First-principles data

PET-OMat-S (machine-learned potential) run on triclinic Sc5SeS5 [P-1, #2], (010)-oriented surface, 10.9 Å thin film finished: surface energy σ = 1.38 J m-2
r2SCAN run on monoclinic Sn2NiCu2Au [C2/m, #12], (100)-oriented surface, 19.5 Å thin film finished: surface energy σ = 0.89 J m-2